zinc-blende indium(III) phosphide (F-43m, no. 216), substitutional osmium impurity at the indium site (OsIn), charge +1, atom: P with 1 Os at 2.27 Å and 3 In at 2.64 Å, 2.3 Å from the defect by r2SCAN ΔSCF (remark: such values missed their lab check, which had only other elements; one k-point can split like atoms by about 0.3 eV) -> P 2p core-level binding energy shift from the defect-free crystal 0.66 eV, initial-state P 2p binding-energy shift with respect to the pristine crystal 0.74 eV, final-state relaxation contribution to the P 2p BE shift from the perfect-lattice value -0.08 eV
otherwise clean 2×1-reconstructed Si(001) under an in-plane strain of −3.0%, reaction SiH2Cl* → SiH2* + Cl* (decomposition of an adsorbed fragment; the group's Cl moves to a surface Si atom that is three or more bonds from its site, and its Si atom bonds to a surface Si atom that is two bonds from its site) at the two atoms of one dimer (Si-SiH2Cl and Si-Cl), A = 2.22 nm² per surface cell by rev-vdW-DF2//r2SCAN+rVV10 (remark: r2SCAN+rVV10 missed its lab check on barriers; a state with two lone dangling bonds may have a lower, spin-polarized form; the reference surface relaxed to a lower form) -> forward activation energy 0.36 eV, ΔE‡_rev 0.56 eV
amorphous In-Zn-O with In:Zn = 2:1, O atom (bonded to 2 In and 2 Zn at 2.02 to 2.16 Å), pristine, quenched model 3 by r2SCAN with semicore states (remark: such values missed their lab check; a learned potential made the glass; the sign means little, as η is near 1) -> ¹⁷O QCC (C_Q) 2.79 MHz
reaction Ti(N(CH3)2)3(Cp)* → Ti(cyclo[CCHCHCHCH])(N(CH3)2)3* + H* on Si-terminated C54-TiSi2(111) precovered with 13.2 H per nm², in-plane cell area 1.82 nm² by harmonic transition-state theory on RPBE//rev-vdW-DF2 (remark: the layer has a lower arrangement that the search missed; the surface itself rearranges; counts from the reactant's rearranged layer; the top may be too high, as its layer is in a higher form than the reactant's; the search may have missed a lower arrangement of the layer; may include a further rebuilding of the surface; may be too fast, as any rise to the separated fragments isn't counted) -> log10 of the probability of reaction per impinging gas molecule at 300 °C, provided the layer does not block it -33.5
one V atom on a free-standing 1H-WSe2 sheet with an O impurity on one Se site of the upper surface, initial adsorption site, atom arriving from below by r2SCAN+rVV10 (remark: this method missed its lab check) -> z − z_mid, with z_mid the mid-plane of the sheet -3.03 Å
the gas-phase dissociative ionization e⁻ + P(OH)(OiPr)2 → P(OiPr)2⁺ + OH + 2 e⁻ by B2GP-PLYP-D3(BJ)//ωB97X-D3(BJ) (remark: not checked against measurements) -> 0 K thermochemical limit for the reaction 10.33 eV
RhSi (Pnma), Ni migration by the vacancy mechanism, on Rh's site, paired with a vacancy of Rh, axes b < a < c by optB86b-vdW on r2SCAN geometries (remark: the same calculation in r2SCAN missed its lab check) -> diffusion activation energy at constant vacancy concentration 2.42 eV
t-phase Hf0.75Zr0.25O2 (P42/nmc) with 6.25% Al (cation-site basis) and 1.56% compensating O vacancies (O-site basis), 0 GPa, Hf23Zr7Al2O63 quasirandom supercell, single configuration by DFT-r2SCAN (remark: not checked against measurements; the tetragonal cell is distorted, and is tetragonal only on average; the cell is held, and may deform if free) -> direction-averaged optical permittivity 4.68
β-Si3N4(0001) functionalized with NH2 at 6.0/nm² and NH at 6.0/nm², band of the antisymmetric C-H stretch of CH3 bonded to N (the lower in wavenumber of 2 such; 2 modes per cell) at the reacting site after the step N-H* + Mo(NtBu)2(NMe2)2 → N-Mo(NtBu)2(NMe2)* + HNMe2, in-plane cell area of 1.5 nm² by rev-vdW-DF2 (remark: not checked against measurements; the product may have lower forms) -> infrared band strength per cell for out-of-plane polarisation 12 km/mol
gas-phase reaction Ru(allyl)(CO)2 + e⁻ → Ru(CO)2⁻ + •CH2CH=CH2 by CCSD(T)//ωB97X-D3(BJ) (remark: not checked against measurements) -> 0 K thermochemical limit for the reaction 1.80 eV
beta-Ga2O3 (C2/m), W on Ga's site, octahedral Ga site, charge +2, 1 unpaired electron, no free-carrier scattering, 1e20 defects/cm³ by HSE06 (partly with r2SCAN force constants) + T-matrix and Boltzmann transport (remark: the same calculation in r2SCAN missed its lab check on dopants that give free carriers; the defect's scattering is probably a little low; leaves out scattering by the defect's spin or reorientation; the longest shear waves are probably too slow) -> average phonon-defect scattering rate at 1 THz due to force-constant changes only 0.26 ns⁻¹
AlN in the NaCl (B1) structure containing 16.7% magnesium and 16.7% tin on the metal sites, 0 GPa, Al32Mg8Sn8N48 quasirandom supercell, single configuration by r2SCAN+rVV10 -> crystal volume per cation-sublattice site 18.36 Å³